Calculated properties

[rev-vdW-DF2] solid C2H8ClNOSi (SMILES C[N+]1(C)O[SiH2-]1Cl), molecular solid, space group: P1̄, formula units per primitive cell: 2 (remark: this method missed its lab check on differences between like compounds; probably too high, as the crystal has no thermal expansion or disorder): sublimation entropy at 298 K and 1 bar = 190 J/(mol K)
[PBE0-D3(BJ) on r2SCAN+rVV10 geometries] hydrogenated amorphous silicon, with 10% H (modelled as H12Si108), reaction Si-Si + NH3 → Si-NH2 + H-Si of one molecule with one Si-Si bond, at one 2.49 Å bond picked for a low transition state, with the attacked Si bonded to 4 Si, and the leaving Si to 4 Si at angles of 82°, 111° and 132° to the bond (remark: not checked against measurements; a learned potential made the glass; some cells of the glass have a lower form): energy of the molecule beside the bond before it reacts (relative to the free gas and the empty glass) = -0.11 eV
[r2SCAN on r2SCAN+rVV10 geometries] bare Ir(111), Hf atom (in C6H18HfN3; bonded to 3 N, and to 3 Ir of the surface) of the adsorbed product of the step Hf(NMe2)4 → Hf(NMe2)3* + NMe2*, coverage 0.98 per nm² (remark: the product may have lower forms): Bader charge of Hf (ground state) = 2.13 e, Bader charge of Hf (with the core hole, counting its charge) = 1.94 e, adsorbate's gain of Bader electrons with the core hole (which overstates the charge transfer) = 1.02
[harmonic transition-state theory on RPBE//rev-vdW-DF2] the reaction Ru(Me-amd)(CO)2* → Ru(CO)2* + Me-amd* on Al-terminated RuAl(100), Me-amd: N,N'-dimethylacetamidinate (remark: no saddle, as the path falls straight to the products): log10 of the forward rate constant in s⁻¹ (200 °C) = 13.0, log10 of the forward rate constant in s⁻¹ (300 °C) = 13.1, log10 of the forward rate constant in s⁻¹ (400 °C) = 13.1, log10 of the backward rate constant in s⁻¹ (300 °C, per site at unit coverages) = -1.9
[r²SCAN] amorphous multicomponent oxide with In, Ga and Zn cations in a mole ratio of 5:1:3, O atom (bonded to 3 In; 2.94 Å from the defect) at an O vacancy holding one H (charge +1; as H on metal; the missing O was bonded to 2 In and 2 Zn; nearest metals Zn at 1.7 Å, In at 2.5 Å, In at 2.7 Å, Zn at 2.8 Å and Ga at 3.1 Å) (remark: such values missed their lab check; a learned potential made the glass; includes a lasting rearrangement of the glass): quadrupole coupling C_Q of ¹⁷O = 4.18 MHz, field-gradient asymmetry η = 0.52
[LAK] Heusler ScNi₂In (remark: not checked against measurements): product ρλ of resistivity and mean free path (constant mean free path) = 9.26 ×10⁻¹⁶ Ω m²
[PW6B95-D3(BJ)//ωB97X-D3(BJ)] homogeneous gas-phase silylation step Zn(CH₃)₂ + SiH₄ → Zn(SiH₃)(CH₃) + CH₄ (remark: not checked against measurements): reaction enthalpy at 298 K = -42.1 kJ/mol
[r²SCAN] wurtzite InN, P_N center, charge state q = 0: displacement of P from the lattice site = 0.03 Å
[ωB97M-V//r2SCAN+rVV10] Si₀.₅Ge₀.₅(100)-(2×1) with the dangling bond of each dimer atom saturated by one Cl, reaction Cl* + SiH2Cl2 → H* + SiHCl3, 1.22 nm² supercell (remark: r2SCAN+rVV10 missed its lab check on barriers; one random arrangement of the alloy): activation barrier (from the adsorbed state) = 1.40 eV, transition-state energy (relative to the separated reactants) = 1.12 eV
[HSE06 ΔSCF on r2SCAN geometries] amorphous multicomponent oxide with In, Ga and Zn cations in a mole ratio of 1:1:4, O atom (neighbours Ga at 1.90 Å (which has 5 O), In at 2.10 Å (6 O), Zn at 2.11 Å (4 O), Zn at 2.20 Å (4 O); 2.79 Å from the defect) at an O vacancy (charge 0; the missing O was bonded to 1 Ga and 3 Zn; nearest metals Zn at 1.5 Å, Ga at 1.6 Å, Zn at 2.2 Å, Zn at 2.6 Å and Zn at 2.8 Å) (remark: not checked against measurements; a learned potential made the glass; includes a lasting rearrangement of the glass): core-level O 1s binding-energy shift (relative to its element's mean in the defect-free film) = -0.14 eV
[transition-state theory on HSE06-D3(BJ)//r2SCAN+rVV10] α-cristobalite SiO₂(101) with a single-silanol density of 4.9 × 10^14 cm⁻², etch step (*O)2(*S)SiF + HF(g) → (*O)(*S)SiF2 + *OH (HF breaking the Si-O back bond; S in place of one of the site's O neighbours), 1.63 nm² surface cell (remark: r2SCAN+rVV10 missed its lab check on barriers): log10 of the rate of crossing the barrier in s⁻¹ (from the gas at 1 Torr, per free site, 250 °C) = -7.4, log10 of the rate of crossing the barrier in s⁻¹ (from the gas at 1 Torr, per free site, 600 °C) = -3.4, log10 of the rate constant of crossing the barrier in s⁻¹ (from the adsorbed state, 25 °C) = -15.4, log10 of the rate constant of crossing the barrier in s⁻¹ (from the adsorbed state, 250 °C) = -3.4, log10 of the rate constant of crossing the barrier in s⁻¹ (from the adsorbed state, 600 °C) = 3.0
[ωB97M-V//ωB97X-D3(BJ)] gas-phase dissociative electron attachment e⁻ + Mo(NtBu)F → MoF + NtBu⁻ (remark: not checked against measurements): thermochemical threshold energy at 0 K = 4.39 eV
[rev-vdW-DF2] CH₃CH₂C(O)CHCHCHCH* on Ni(111): net Bader charge on the adsorbate = -0.91 e, work function change on adsorption (one adsorbate per 0.85 nm²) = -1.08 eV, highest harmonic wavenumber of the adsorbate = 3020 cm-1
[ωB97M-V/SMD//B3LYP-D4] second transition state in the aqueous cleavage of the Si-O bond of Si(OH)3-OHf(OH)3 (a cluster model of a silicate of Hf) by HF, 3 further explicit waters, etchant at 1 mol/L, associative path; at this point: 2 H transfers: Si-O Wiberg bond order (bond to the leaving group) = 0.59, intrinsic atomic orbital charge on the central Si = 1.90 e, intrinsic atomic orbital charge on the leaving O = -0.96 e
[r2SCAN+rVV10//rev-vdW-DF2] the reaction NH3* + I* → NH2* + HI* on N/Ti-terminated TiN(100) (remark: not checked against measurements): reaction energy (each species adsorbed separately) = 2.17 eV
[r2SCAN ΔSCF] InGaZnO4 (P2/m), vacancy of O, Ga and Zn ordered in rows, charge +2, on the O site with 1 Ga at 1.94 Å and 3 In at 2.21 to 2.23 Å, atom: Ga with 4 O at 1.83 to 1.89 Å, 5.1 Å from the defect (remark: such values missed their lab check, which had only other elements): core-level Ga 2p binding-energy shift (relative to the perfect crystal) = 0.86 eV, initial-state part of the Ga 2p shift (relative to the perfect crystal) = 0.88 eV, final-state (screening) part of the Ga 2p shift (relative to the perfect crystal) = -0.02 eV